Calculated properties

Calculations on Bi on Al's site in alpha-Al2O3 (R-3c) (net spin 1 μB at charge -1 and 0 μB at charge -2) with DD-r²SCAN (remark: such values missed their lab check) yield an emission FWHM at 0 K for hole capture in charge state -2 of 0.69 eV. Calculations on a carbon–magnesium defect pair (C_Si–Mg_Si) in 4H-SiC (on the quasi-cubic site of Si and the quasi-cubic site of Si, net spin 1 μB at charge -1 and 0 μB at charge -2) with DFT (r2SCAN) (remark: such values missed their lab check) yield an emission linewidth at 0 K for electron capture by the -1 charge state of 0.43 eV and an emission FWHM at 0 K for hole capture in charge state -2 of 0.34 eV.